DFT results

* a-SiC:H with 42 at.% H (modeled as Si40C44H60), reaction Si-C + H2O → Si-OH + H-C of one molecule with one Si-C bond, at one 1.9 Å bond picked for a low transition state, with the attacked Si bonded to 4 C, and the leaving C to 4 Si at angles of 86°, 121° and 122° to the bond, at the transition state: r2SCAN+rVV10 (remark: the glass is a bond-switching model) imaginary wavenumber with the rest of the glass held still 760 cm-1, distance from the attacked Si to the leaving C 2.13 Å, distance from the attacked Si to the molecule's O 1.96 Å, distance from the molecule's O to the transferred H 1.27 Å, distance from the leaving C to the transferred H 1.28 Å
* BaTiO3 (perovskite, 8 f.u.) with 1 Y-for-Ti and 1 Ta-for-Ti substitutions, T = 0 K, single domain, strain fixed at the zero-stress geometry, most favorable configuration found, SG Cm, pseudocubic a ≤ b ≤ c: DFT (PBEsol) (remark: the same calculation in r2SCAN+rVV10 missed its lab check; the cell is polar, so this may be a frozen ferroelectric's response) lowest principal static permittivity 24.9, middle principal static permittivity 62.6, highest principal static permittivity 78.8
* bulk Ge (Fd-3m) containing Tl_Ge defects at a site fraction of 0.781% (3.4×10²⁰ cm⁻³), periodic charge-neutral doping, pristine r2SCAN lattice constants, SOC not included, using the L-valley conduction band edge: DFT (r2SCAN) (remark: not checked against measurements) Fermi level below the valence band edge (undoped host with as many holes in jellium) 0.214 eV
* solid Rh (Fm-3m), etch reaction Rh(s) + 2 HCl(g) + 3 CO(g) → RhCl2(CO)3(g) + H2(g): r2SCAN+rVV10 overall reaction energy per atom removed -1.19 eV
* gas-phase dissociation HfH(NMe2)3 → Hf(NMe2)3 + H: B2GP-PLYP-D3(BJ)//ωB97X-D3(BJ) (remark: not checked against measurements) bond dissociation energy at 0 K 3.51 eV
* TiAlN2 (I41/amd), vacancy-assisted Ag migration, alloy with ordered site occupancy, diffusing atom at a N lattice site, forming a pair with a missing N atom: optB86b-vdW on r2SCAN geometries (remark: the same calculation in r2SCAN missed its lab check; diffusion in real samples may be far faster) activation energy of diffusion with equilibrium vacancies (against N2) 6.40 eV
* otherwise H-covered Si(001)-2×1, reaction SiHCl* → Si* + HCl(g) (elimination from an adsorbed fragment; the group's Cl leaves with one of its own H atoms) bridging the two atoms of one dimer (Si and Si), 2.36 nm² cell: HSE06-D3(BJ)//r2SCAN+rVV10 (remark: not checked against measurements) activation barrier 2.62 eV, reverse barrier (from the adsorbed products) 0.28 eV
* gas-phase reaction ZrCl2(NMe2)2 → ZrCl(NMe2)2 + Cl: ωB97M-V//PBE0-D3(BJ) (remark: not checked against measurements) bond dissociation enthalpy at 298 K 509.1 kJ/mol, Gibbs energy of reaction at 298 K and 1 bar 471 kJ/mol, Gibbs energy of reaction at 500 K and 1 bar 444 kJ/mol, Gibbs energy of reaction at 700 K and 1 bar 417 kJ/mol
* non-crystalline SiO2 with 4.1 surface OH groups per square nanometer, reaction [C4H12NSi]* + Ru(dmbd)(CO)3 → [C4H12NSi]Ru(dmbd)(CO)2* + CO (Ru(dmbd)(CO)3 = tricarbonyl(2,3-dimethylbutadiene)ruthenium) at a full inhibitor layer of bis(dimethylamino)dimethylsilane (bound by SiMe2(NMe2)2 + H* → SiC4H12N* + C2H7N; 2.1 per nm²), less one molecule per cell,, surface cell area 1.45 nm², p = 10 Pa: transition-state theory on HSE06-D3(BJ)//r2SCAN+rVV10 (remark: not checked against measurements; a higher saddle may lie on the way; an unconfirmed saddle; one patch of a glass that a learned potential made; the reference layer relaxed to a lower form; the slab has a lower form; with estimated vibrations) log10 of the net rate per site in s⁻¹, ignoring competing reactions (150 °C) -20.5, log10 of the net rate per site in s⁻¹, ignoring competing reactions (250 °C) -17.3, log10 of the net rate per site in s⁻¹, ignoring competing reactions (350 °C) -15.0
* an adlayer of OH on Si-terminated hexagonal MoSi2(10-11), 1.07 nm² cell: rev-vdW-DF2 work function (0.9 per nm²) 4.83 eV, mean Bader charge per adsorbate (0.9 per nm²) -0.80 e, work function (9.4 per nm²) 4.46 eV, mean Bader charge per adsorbate (9.4 per nm²) -0.79 e
* reaction Ti(NH3)(Cp)* → Ti(NH2)(Cp)* + H* on N/Ti-terminated TiN(100): RPBE//rev-vdW-DF2 activation barrier from the adsorbed reactant 0.45 eV
* gas-phase reaction NbCl5 + SiH4 → NbHCl4 + SiH3Cl: transition-state theory on PBE0-D3(BJ) (remark: not checked against measurements) log10 of the rate per molecule in s⁻¹ under 100 Pa of the co-reactant (200 °C) -4.2, log10 of the rate per molecule in s⁻¹ under 100 Pa of the co-reactant (300 °C) -2.9, log10 of the rate per molecule in s⁻¹ under 100 Pa of the co-reactant (400 °C) -2.0
* a-InGaZnO4 obtained at a quenching rate of 3 K ps⁻¹, O atom (bonded to 3 Ga; 3.94 Å from the defect) at interstitial H (charge +1; as a hydroxyl; nearest metals Ga at 2.3 Å, Zn at 2.4 Å, Zn at 2.5 Å, Ga at 2.6 Å and Zn at 3.2 Å): DFT (r2SCAN) (remark: not checked against measurements; a learned potential made the glass; without the cell's charged background, about 0.2 eV higher per unit of positive charge; with the core hole its sign may differ) initial-state O 1s binding-energy shift (relative to its element's mean in the defect-free film) 0.32 eV, initial-state O 1s binding-energy shift (relative to the same atom without the defect) -0.02 eV
* bare W(110), tricarbonyl(cycloheptatriene)molybdenum adsorbed on a full inhibitor layer of (dimethylamino)trimethylsilane (bound by SiMe3(NMe2) → SiC5H14N* + ½ H2; 2.0 per nm²), 1.48 nm² cell, gas at 10 Pa: transition-state theory on r2SCAN+rVV10 (remark: not checked against measurements; with estimated vibrations) log10 of the equilibrium fractional coverage by the intact molecule, ignoring reactions (250 °C) -8.7
* non-crystalline Ga2O3, O atom (bonded to 3 Ga; 2.48 Å from the defect) at an O vacancy (charge +2; the missing O was bonded to 2 Ga; nearest metals Ga at 2.4 Å, Ga at 2.7 Å, Ga at 3.0 Å, Ga at 3.3 Å and Ga at 3.5 Å): LAK on r2SCAN geometries (remark: such values missed their lab check; a learned potential made the glass) quadrupole coupling C_Q of ¹⁷O 4.43 MHz
* polar orthorhombic (Pca21) Hf0.5Zr0.5O2 with La on 6.25% of the cation sites and Ta on 6.25% of the cation sites, (001) film at 0% biaxial strain, one quasi-random Hf14Zr14La2Ta2O64 cell: DFT-LDA (remark: not checked against measurements) mean static permittivity (at fixed strain) 24.7, static permittivity normal to the film (at fixed strain) 25.2, mean optical permittivity 5.38, static permittivity along the long axis a (at fixed strain) 21.5, static permittivity along b (at fixed strain) 27.4, static permittivity along the polar axis c (at fixed strain) 25.2